tetragonal W2CoAg4Cu (P4/mmm), at the lattice parameters of W2CoPt4Cu | PBEsol+DMFT | highest long-lived on-site d-electron moment in the paramagnetic (PM) phase: 1.152 μ_B | largest unscreened (instantaneous) d-shell local moment: 1.717 μ_B | m*/m_band: 1.416
rhombohedral Mo6Ni7 (R-3m) | PBEsol+DMFT | highest long-lived on-site d-electron moment in the paramagnetic (PM) phase: 0.172 μ_B | largest unscreened (instantaneous) d-shell local moment: 1.802 μ_B | m*/m_band: 1.340
orthorhombic Fe5CoPd4 (Cmmm) | PBEsol+DMFT | highest long-lived on-site d-electron moment in the paramagnetic (PM) phase: 2.677 μ_B | largest unscreened (instantaneous) d-shell local moment: 2.848 μ_B
orthorhombic PdAg5 (Cmmm) | PBEsol+DMFT | highest long-lived on-site d-electron moment in the paramagnetic (PM) phase: 0.010 μ_B | largest unscreened (instantaneous) d-shell local moment: 0.543 μ_B | m*/m_band: 1.004
triclinic Cr3Se4 (P-1), +1.5% equibiaxial strain in (001) | PBEsol+DMFT | highest long-lived on-site d-electron moment in the paramagnetic (PM) phase: 3.381 μ_B | largest unscreened (instantaneous) d-shell local moment: 3.608 μ_B
hexagonal LaCo (P63/mmc), +0.5% equibiaxial strain in (0001) | PBEsol+DMFT | highest long-lived on-site d-electron moment in the paramagnetic (PM) phase: 0.448 μ_B | largest unscreened (instantaneous) d-shell local moment: 1.476 μ_B | m*/m_band: 1.786
Fe7Pt2Co5 (P4/mmm), at 12 GPa | PBEsol+DMFT | highest long-lived on-site d-electron moment in the paramagnetic (PM) phase: 2.207 μ_B | largest unscreened (instantaneous) d-shell local moment: 2.583 μ_B
hexagonal CuCoGe (P-62m) | PBEsol+DMFT | highest long-lived on-site d-electron moment in the paramagnetic (PM) phase: 0.157 μ_B | largest unscreened (instantaneous) d-shell local moment: 1.351 μ_B | m*/m_band: 1.331
K2NiH4 (I4/mmm) | PBEsol+DMFT | highest long-lived on-site d-electron moment in the paramagnetic (PM) phase: 0.034 μ_B | largest unscreened (instantaneous) d-shell local moment: 0.967 μ_B | m*/m_band: 1.228
MnFe2Pt2Ni5 (P4/mmm) | PBEsol+DMFT | highest long-lived on-site d-electron moment in the paramagnetic (PM) phase: 3.319 μ_B | largest unscreened (instantaneous) d-shell local moment: 3.524 μ_B
hexagonal CuCrO2 (cuprous chromite) (P63/mmc), +1.5% (0001) biaxial strain, out-of-plane dimension fixed | PBEsol+DMFT | highest long-lived on-site d-electron moment in the paramagnetic (PM) phase: 2.931 μ_B | largest unscreened (instantaneous) d-shell local moment: 3.070 μ_B
tetragonal FeNi5Al2 (I4/mmm) | PBEsol+DMFT | highest long-lived on-site d-electron moment in the paramagnetic (PM) phase: 2.207 μ_B | largest unscreened (instantaneous) d-shell local moment: 2.499 μ_B
hexagonal Co3N (tricobalt nitride) (P6322), -1.6% equibiaxial strain in (10-10) | PBEsol+DMFT | highest long-lived on-site d-electron moment in the paramagnetic (PM) phase: 0.490 μ_B | largest unscreened (instantaneous) d-shell local moment: 1.546 μ_B | m*/m_band: 1.993
MnIr3Pd (Imm2), on the lattice of MnCo3Pd | PBEsol+DMFT | highest long-lived on-site d-electron moment in the paramagnetic (PM) phase: 0.622 μ_B | largest unscreened (instantaneous) d-shell local moment: 2.051 μ_B | m*/m_band: 1.300
rhombohedral NiSbSn (R-3m), -1.5% equibiaxial strain in (0001) | PBEsol+DMFT | highest long-lived on-site d-electron moment in the paramagnetic (PM) phase: 0.052 μ_B | largest unscreened (instantaneous) d-shell local moment: 0.960 μ_B | m*/m_band: 1.144
cubic HfMnRhFe (F-43m) | PBEsol+DMFT | highest long-lived on-site d-electron moment in the paramagnetic (PM) phase: 3.575 μ_B | largest unscreened (instantaneous) d-shell local moment: 3.737 μ_B
A15 V3Au | PBEsol+DMFT | highest long-lived on-site d-electron moment in the paramagnetic (PM) phase: 0.539 μ_B | largest unscreened (instantaneous) d-shell local moment: 1.996 μ_B | m*/m_band: 1.524
tetragonal Mn2Fe3Co5 (P4/mmm), 12 GPa | PBEsol+DMFT | highest long-lived on-site d-electron moment in the paramagnetic (PM) phase: 1.214 μ_B | largest unscreened (instantaneous) d-shell local moment: 2.112 μ_B | m*/m_band: 2.068
HfZr2TiN2 (Amm2) | PBEsol+DMFT | highest long-lived on-site d-electron moment in the paramagnetic (PM) phase: 0.079 μ_B | largest unscreened (instantaneous) d-shell local moment: 1.503 μ_B | m*/m_band: 1.055
cubic CuFe5Se8 (F-43m) | PBEsol+DMFT | highest long-lived on-site d-electron moment in the paramagnetic (PM) phase: 0.696 μ_B | largest unscreened (instantaneous) d-shell local moment: 1.895 μ_B | m*/m_band: 1.659
orthorhombic SrCaPd2O6 (Amm2), -1.6% uniaxial strain parallel to [010] | PBEsol+DMFT | highest long-lived on-site d-electron moment in the paramagnetic (PM) phase: 0.000 μ_B | largest unscreened (instantaneous) d-shell local moment: 1.115 μ_B
rhombohedral FeCo4Ga3 (R-3m) | PBEsol+DMFT | highest long-lived on-site d-electron moment in the paramagnetic (PM) phase: 2.557 μ_B | largest unscreened (instantaneous) d-shell local moment: 2.764 μ_B
orthorhombic Co2S (Cmcm) | PBEsol+DMFT | highest long-lived on-site d-electron moment in the paramagnetic (PM) phase: 0.317 μ_B | largest unscreened (instantaneous) d-shell local moment: 1.502 μ_B | m*/m_band: 1.645
orthorhombic Fe3SiO (Cmcm) | PBEsol+DMFT | highest long-lived on-site d-electron moment in the paramagnetic (PM) phase: 2.120 μ_B | largest unscreened (instantaneous) d-shell local moment: 2.540 μ_B
cubic Sc2RuAu (Fm-3m) | PBEsol+DMFT | highest long-lived on-site d-electron moment in the paramagnetic (PM) phase: 0.078 μ_B | largest unscreened (instantaneous) d-shell local moment: 1.442 μ_B | m*/m_band: 1.052
monoclinic NiGe2F6 (C2/m) | PBEsol+DMFT | highest long-lived on-site d-electron moment in the paramagnetic (PM) phase: 1.930 μ_B | largest unscreened (instantaneous) d-shell local moment: 1.948 μ_B
orthorhombic VFe3PtNi (Pmm2), 2.5 GPa | PBEsol+DMFT | highest long-lived on-site d-electron moment in the paramagnetic (PM) phase: 1.925 μ_B | largest unscreened (instantaneous) d-shell local moment: 2.438 μ_B
hexagonal Fe3Sn (P63/mmc), +0.5% equibiaxial strain in (10-10) | PBEsol+DMFT | highest long-lived on-site d-electron moment in the paramagnetic (PM) phase: 1.711 μ_B | largest unscreened (instantaneous) d-shell local moment: 2.278 μ_B | m*/m_band: 4.377
orthorhombic NiPt (Amm2), +1% [001] uniaxial strain, lateral dimensions fixed | PBEsol+DMFT | highest long-lived on-site d-electron moment in the paramagnetic (PM) phase: 0.464 μ_B | largest unscreened (instantaneous) d-shell local moment: 1.067 μ_B | m*/m_band: 1.816
hexagonal Ni3Sb (P63/mmc), 15 GPa | PBEsol+DMFT | highest long-lived on-site d-electron moment in the paramagnetic (PM) phase: 0.065 μ_B | largest unscreened (instantaneous) d-shell local moment: 0.960 μ_B | m*/m_band: 1.400
orthorhombic Cr2B3 (Cmcm), +3.6% shear deformation between [100] and [001] | PBEsol+DMFT | highest long-lived on-site d-electron moment in the paramagnetic (PM) phase: 0.385 μ_B | largest unscreened (instantaneous) d-shell local moment: 1.926 μ_B | m*/m_band: 1.326
tetragonal V5Se2 (I4/mmm), at the lattice parameters of Nb5Se2 | PBEsol+DMFT | highest long-lived on-site d-electron moment in the paramagnetic (PM) phase: 0.777 μ_B | largest unscreened (instantaneous) d-shell local moment: 2.141 μ_B | m*/m_band: 1.607